Computed values

* trigonal ordered Cd0.5Zn0.5Te [P3m1, #156]: r²SCAN+rVV10 D(E) averaged from about 0.2 eV below to about 0.2 eV above EF 0.054 states/eV per atom
* trigonal GeSi2C2Sn [P3m1, #156], [1-100], [11-20] shear strain component = +3.6%: HSE12s D(E) averaged from about 0.2 eV below to about 0.2 eV above EF 0.097 states/eV per atom
* tetragonal gallium germanide (GaGe) [P4/nmm, #129], at the lattice parameters of SnGe: DFT-r2SCAN (remark: doubtful) D(E) averaged from about 0.2 eV below to about 0.2 eV above EF 0.428 states/eV per atom, average Fermi velocity 10.38 10⁵ m/s
* orthorhombic Hf-Zr-Ga compound Hf2ZrGa3 [Cmmm, #65], +2.25% biaxial strain parallel to (001), zero out-of-plane strain: DFT-HSE06 D(E) averaged from about 0.2 eV below to about 0.2 eV above EF 0.544 states/eV per atom, ΔE vs. the undeformed cell 14.84 meV atom⁻¹, mean in-plane stress σ∥ (positive = tensile) 5.432 GPa
* Co2AlSi2 [P-3m1]: rMS-RPBEl D(E) averaged from about 0.2 eV below to about 0.2 eV above EF 0.297 states/eV per atom
* SrIr2O6 [P-31m]: DFT-PBEsol D(E) averaged from about 0.2 eV below to about 0.2 eV above EF 0.902 states/eV per atom, spin polarisation near the Fermi level 0.73 %, modulus of rigidity (Hill average) 35.33 GPa, modulus of elasticity (Hill average) 94.48 GPa, elastic constant C11 214.9 GPa, elastic constant C12 144.8 GPa
* hexagonal Mo-Rh compound MoRh [P-6m2, #187]: optB88-vdW D(E) averaged from about 0.2 eV below to about 0.2 eV above EF 0.962 states/eV per atom, average Fermi velocity 4.777 10⁵ m/s, orientationally averaged unscreened plasma frequency 6.907 eV, in-plane Drude plasma frequency 7.146 eV, Drude ħω_p (c-axis component) 6.403 eV, direction-averaged ρλ 5.941 10⁻¹⁶ Ω m²
* 1T-titanium(IV) telluride [P-3m1, #164], at the lattice parameters of TaTe2: r²SCAN+D3(BJ) D(E) averaged from about 0.2 eV below to about 0.2 eV above EF 0.413 states/eV per atom, average Fermi velocity 4.353 10⁵ m/s
* Hf2Zr2C [P4/mmm]: DFT-HSE06 (remark: doubtful) D(E) averaged from about 0.2 eV below to about 0.2 eV above EF 1.074 states/eV per atom
* tetragonal W-Ir-Al compound WIr4Al5 [P4/mmm, #123]: HSEsol D(E) averaged from about 0.2 eV below to about 0.2 eV above EF 0.239 states/eV per atom
* tetragonal Pt-Au compound Pt5Au [P4/mmm, #123], under 5 GPa: DFT (LDA) D(E) averaged from about 0.2 eV below to about 0.2 eV above EF 1.434 states/eV per atom
* cubic V-Pt-Al compound V6PtAl [Pm-3, #200]: DFT-PBEsol D(E) averaged from about 0.2 eV below to about 0.2 eV above EF 1.383 states/eV per atom, modulus of rigidity (Hill average) 97.27 GPa, modulus of elasticity (Hill average) 252.5 GPa, elastic constant C11 366.7 GPa, elastic constant C12 128.7 GPa, elastic constant C44 84.96 GPa
* α-ThSi2-type lanthanum digermanide [I41/amd, #141]: MN15-L D(E) averaged from about 0.2 eV below to about 0.2 eV above EF 0.370 states/eV per atom
* rhombohedral aluminum nitride (Al2N) [R-3m, #166]: HSE06+D3(BJ) D(E) averaged from about 0.2 eV below to about 0.2 eV above EF 0.141 states/eV per atom
* CrB-type niobium monoboride, (001)-plane biaxial strain: +0.8%: DFT (LDA) D(E) averaged from about 0.2 eV below to about 0.2 eV above EF 0.249 states/eV per atom, average Fermi velocity 5.800 10⁵ m/s
* hexagonal Al-Zn-Sn compound AlZnSn [P63mc, #186]: AM05 D(E) averaged from about 0.2 eV below to about 0.2 eV above EF 0.346 states/eV per atom
* trigonal calcium indium silicide (CaIn2Si2) [P-3m1, #164]: OFR2 D(E) averaged from about 0.2 eV below to about 0.2 eV above EF 0.125 states/eV per atom
* rhombohedral gold palladium tin antimonide (AuPd2Sn2Sb) [R-3m, #166], at the lattice parameters of AuIn2Sn2Sb: r²SCAN+SOC (remark: doubtful) D(E) averaged from about 0.2 eV below to about 0.2 eV above EF 0.511 states/eV per atom
* MgTiAu2Si2 [P-6m2], on the lattice of MgScAu2Si2: DFT (LDA) D(E) averaged from about 0.2 eV below to about 0.2 eV above EF 0.499 states/eV per atom, spin polarisation near the Fermi level 8.08 %, maximum local spin moment 0.105 μ_B
* WPtNi2 [I-4m2]: DFT-r2SCAN D(E) averaged from about 0.2 eV below to about 0.2 eV above EF 0.623 states/eV per atom, average Fermi velocity 3.326 10⁵ m/s, orientationally averaged unscreened plasma frequency 4.054 eV, in-plane Drude plasma frequency 4.672 eV, Drude ħω_p (c-axis component) 2.378 eV, direction-averaged ρλ 11.62 10⁻¹⁶ Ω m²
* tetragonal calcium silver germanide (CaAg3Ge) [P4mm, #99], at the lattice parameters of CaPd3Ge: DFT-r2SCAN D(E) averaged from about 0.2 eV below to about 0.2 eV above EF 0.427 states/eV per atom, orientationally averaged unscreened plasma frequency 5.586 eV, in-plane Drude plasma frequency 5.524 eV, Drude ħω_p (c-axis component) 5.709 eV, direction-averaged ρλ 12.34 10⁻¹⁶ Ω m², bulk resistivity × MFP, basal plane 12.63 10⁻¹⁶ Ω m²
* orthorhombic Nb-Mo compound NbMo [Cmmm, #65]: DFT-HSE06 D(E) averaged from about 0.2 eV below to about 0.2 eV above EF 0.548 states/eV per atom, average Fermi velocity 8.373 10⁵ m/s
* tetragonal W-Co-Al compound WCo4Al3 [I4/mmm, #139]: DFT-PBEsol D(E) averaged from about 0.2 eV below to about 0.2 eV above EF 0.494 states/eV per atom, spin polarisation near the Fermi level 21.50 %, modulus of rigidity (Hill average) 108.0 GPa, modulus of elasticity (Hill average) 276.3 GPa, elastic constant C11 379.4 GPa, elastic constant C12 90.12 GPa
* face-centered cubic palladium, (110)-plane biaxial strain: -0.8%: DFT-PBEsol D(E) averaged from about 0.2 eV below to about 0.2 eV above EF 2.192 states/eV per atom, average Fermi velocity 3.016 10⁵ m/s, orientationally averaged unscreened plasma frequency 7.531 eV, direction-averaged ρλ 4.030 10⁻¹⁶ Ω m², ΔE vs. the undeformed cell 1.385 meV atom⁻¹, mean in-plane stress σ∥ (positive = tensile) -2.093 GPa [expt.: unstrained Pd (Fm-3m): plasma energy 5.5 eV]